Calculated properties

## C4H4BrCsN2O3 (P21/c, No. 14), (001) slab, outermost layer H, subsurface O
r²SCAN+rVV10 results
outward shift δz of outer H atoms with respect to mid-slab: 0.07 angstrom

## LaRh3B2 (P6/mmm, No. 191), (10-10) slab, outermost layer B, subsurface 2 Rh
r²SCAN results
WF: 5.21 eV

## GeTe2 (germanium ditelluride) (C2/c, No. 15), (100) slab, outermost layer Te, subsurface Ge
r²SCAN+rVV10 results
outward shift δz of outer Te atoms with respect to mid-slab: 0.10 angstrom

## CdZnTe2 (I-42d), N on Te's site
r²SCAN+rVV10 with HSE06 band edges results
(0/-1) CTL above the VBM: 0.05 eV
(0/-1) CTL below the CBM: 1.83 eV